- rhombohedral Au1 Mg4 Pt1 (R$\bar{3}$m): r²SCAN Pt-site V$_{zz}$ -2.35 ×10²¹ V/m², EFG asymmetry (Pt) 0.00, Au-site V$_{zz}$ 0.95 ×10²¹ V/m², EFG asymmetry (Au) 0.00, modulus of the gold nuclear quadrupole coupling e²Qq/h 12.5 MHz, Au NQR frequency ν$_{NQR}$ (highest line) 6.27 MHz
- tetragonal Ag3 Ir1 Sc4 (P4/mmm): r²SCAN Ir-site V$_{zz}$ -3.35 ×10²¹ V/m², EFG asymmetry (Ir) 0.00, modulus of the iridium nuclear quadrupole coupling e²Qq/h 66.2 MHz, Ir NQR frequency ν$_{NQR}$ (highest line) 33.1 MHz
- tetragonal Au2 In1 Ni2 (P4/mbm): r²SCAN Au-site V$_{zz}$ 18.6 ×10²¹ V/m², EFG asymmetry (Au) 0.55
- orthorhombic Ag1 In1 Pt2 (Cmmm): r²SCAN Pt-site V$_{zz}$ 15.8 ×10²¹ V/m², EFG asymmetry (Pt) 0.54
- monoclinic B1 Ca2 Ir2 Sn2 (C2/m): r²SCAN Ir-site V$_{zz}$ 5.74 ×10²¹ V/m², EFG asymmetry (Ir) 0.22
- triclinic Au1 I6 Rb1 (P$\bar{1}$): r2SCAN+rVV10 Au-site V$_{zz}$ 13.1 ×10²¹ V/m², EFG asymmetry (Au) 0.56
- monoclinic Ag1 Cl5 Hg1 Tl1 (C2/c): r2SCAN+rVV10 Ag-site V$_{zz}$ -7.67 ×10²¹ V/m², EFG asymmetry (Ag) 0.65, Hg-site V$_{zz}$ 22.4 ×10²¹ V/m², EFG asymmetry (Hg) 0.16
- monoclinic Al1 Ge1 La2 (P2$_{1}$/m): r²SCAN Al-site V$_{zz}$ 1.95 ×10²¹ V/m², EFG asymmetry (Al) 0.95, modulus of the aluminum nuclear quadrupole coupling e²Qq/h 6.92 MHz, Al NQR frequency ν$_{NQR}$ (highest line) 1.84 MHz, Ge-site V$_{zz}$ -2.89 ×10²¹ V/m², EFG asymmetry (Ge) 0.49
- Ca2RhIrZn (Imm2): r²SCAN Rh-site V$_{zz}$ 6.77 ×10²¹ V/m²
- tetragonal Ir2 Rh1 Ti3 (P4/mmm): r²SCAN Ir-site V$_{zz}$ 3.98 ×10²¹ V/m², EFG asymmetry (Ir) 0.00, modulus of the iridium nuclear quadrupole coupling e²Qq/h 78.6 MHz, Ir NQR frequency ν$_{NQR}$ (highest line) 39.3 MHz
- tetragonal Ag2 Au1 Y3 (P4/mmm): r²SCAN Au-site V$_{zz}$ -4.34 ×10²¹ V/m², EFG asymmetry (Au) 0.00, modulus of the gold nuclear quadrupole coupling e²Qq/h 57.4 MHz, Au NQR frequency ν$_{NQR}$ (highest line) 28.7 MHz
- YPt2Ge (Pnma): r²SCAN Pt-site V$_{zz}$ -15.3 ×10²¹ V/m², EFG asymmetry (Pt) 0.38
- Cs3Ag2HgF9 (P-3m1): r²SCAN Hg-site V$_{zz}$ 5.76 ×10²¹ V/m², EFG asymmetry (Hg) 0.12, modulus of the mercury nuclear quadrupole coupling e²Qq/h 53.9 MHz, Hg NQR frequency ν$_{NQR}$ (highest line) 27.0 MHz
- tetragonal Ga2 Ir2 Mg1 Mn1 Ti2 (P$\bar{4}$m2): r²SCAN Mn-site V$_{zz}$ -0.23 ×10²¹ V/m², modulus of the manganese nuclear quadrupole coupling e²Qq/h 1.83 MHz, Mn NQR frequency ν$_{NQR}$ (highest line) 0.550 MHz
- tetragonal Ga2 Ir1 Ru1 Y1 (I$\bar{4}$m2): r²SCAN Ir-site V$_{zz}$ 26.7 ×10²¹ V/m², EFG asymmetry (Ir) 0.00, modulus of the iridium nuclear quadrupole coupling e²Qq/h 527 MHz, Ir NQR frequency ν$_{NQR}$ (highest line) 263 MHz
- orthorhombic Au2 Ge3 Sr2 (Cmcm): r²SCAN Au-site V$_{zz}$ 13.0 ×10²¹ V/m², EFG asymmetry (Au) 0.77, modulus of the gold nuclear quadrupole coupling e²Qq/h 173 MHz, Au NQR frequency ν$_{NQR}$ (highest line) 94.4 MHz
- orthorhombic Ca2 Pt1 Y1 (Amm2): r²SCAN Pt-site V$_{zz}$ -14.7 ×10²¹ V/m², EFG asymmetry (Pt) 0.02
- orthorhombic Ag1 Au1 Ca1 (Pnma): r²SCAN Au-site V$_{zz}$ 18.3 ×10²¹ V/m², EFG asymmetry (Au) 0.99, modulus of the gold nuclear quadrupole coupling e²Qq/h 242 MHz, Au NQR frequency ν$_{NQR}$ (highest line) 140 MHz
- orthorhombic Co1 Hf1 Ir1 (Imma): r²SCAN Ir-site V$_{zz}$ -22.7 ×10²¹ V/m², EFG asymmetry (Ir) 0.11, modulus of the iridium nuclear quadrupole coupling e²Qq/h 448 MHz, Ir NQR frequency ν$_{NQR}$ (highest line) 225 MHz
- orthorhombic In4 Ir1 Pt1 Y2 (Amm2): r²SCAN Ir-site V$_{zz}$ 6.82 ×10²¹ V/m², EFG asymmetry (Ir) 0.87, modulus of the iridium nuclear quadrupole coupling e²Qq/h 135 MHz, Ir NQR frequency ν$_{NQR}$ (highest line) 75.3 MHz, Pt-site V$_{zz}$ 8.34 ×10²¹ V/m², EFG asymmetry (Pt) 0.35
- monoclinic Au1 Rh1 Se4 (P2/m): r²SCAN Au-site V$_{zz}$ 24.4 ×10²¹ V/m², EFG asymmetry (Au) 0.35, modulus of the gold nuclear quadrupole coupling e²Qq/h 323 MHz, Au NQR frequency ν$_{NQR}$ (highest line) 165 MHz
- Y5Os4Ge10 (P4/mbm): r²SCAN Os-site V$_{zz}$ -9.32 ×10²¹ V/m², EFG asymmetry (Os) 0.85, modulus of the osmium nuclear quadrupole coupling e²Qq/h 194 MHz, Os NQR frequency ν$_{NQR}$ (highest line) 108 MHz
- tetragonal Al1 Ca1 Pt2 Ti1 (I$\bar{4}$m2): r²SCAN Pt-site V$_{zz}$ 27.3 ×10²¹ V/m², EFG asymmetry (Pt) 0.99
- monoclinic Mg2 Pt1 Si2 (C2/m): r²SCAN Pt-site V$_{zz}$ 19.9 ×10²¹ V/m², EFG asymmetry (Pt) 0.42
- tetragonal Ca1 Hf1 Pt1 (P4/nmm): r²SCAN Hf-site V$_{zz}$ 13.7 ×10²¹ V/m²
- orthorhombic Au2 Ge4 La3 Zn2 (Immm): r²SCAN Au-site V$_{zz}$ 26.4 ×10²¹ V/m², EFG asymmetry (Au) 0.28, modulus of the gold nuclear quadrupole coupling e²Qq/h 349 MHz, Au NQR frequency ν$_{NQR}$ (highest line) 177 MHz
- Ni3Cu4Au2 (C2/m): r²SCAN Au-site V$_{zz}$ -3.20 ×10²¹ V/m², EFG asymmetry (Au) 0.75, modulus of the gold nuclear quadrupole coupling e²Qq/h 42.3 MHz, Au NQR frequency ν$_{NQR}$ (highest line) 23.1 MHz
- rhombohedral Ba3 Ir1 K1 O6 (R$\bar{3}$c): r²SCAN Ir-site V$_{zz}$ 23.2 ×10²¹ V/m², EFG asymmetry (Ir) 0.21, modulus of the iridium nuclear quadrupole coupling e²Qq/h 458 MHz, Ir NQR frequency ν$_{NQR}$ (highest line) 231 MHz
- hexagonal Au1 Ga1 Mn4 N2 (P$\bar{6}$m2): r²SCAN Au-site V$_{zz}$ -7.86 ×10²¹ V/m², EFG asymmetry (Au) 0.78, modulus of the gold nuclear quadrupole coupling e²Qq/h 104 MHz, Au NQR frequency ν$_{NQR}$ (highest line) 57.1 MHz
- Ag2HgZnF6 (P21/c): r²SCAN Hg-site V$_{zz}$ 2.44 ×10²¹ V/m², EFG asymmetry (Hg) 0.99, modulus of the mercury nuclear quadrupole coupling e²Qq/h 22.8 MHz, Hg NQR frequency ν$_{NQR}$ (highest line) 13.1 MHz
- PtCu2Zn4 (I4/mmm): r²SCAN Pt-site V$_{zz}$ 2.88 ×10²¹ V/m², EFG asymmetry (Pt) 0.00
- tetragonal Au1 Ca2 N1 Rh1 (P4/mmm): r²SCAN Au-site V$_{zz}$ -2.82 ×10²¹ V/m², EFG asymmetry (Au) 0.00, modulus of the gold nuclear quadrupole coupling e²Qq/h 37.2 MHz, Au NQR frequency ν$_{NQR}$ (highest line) 18.6 MHz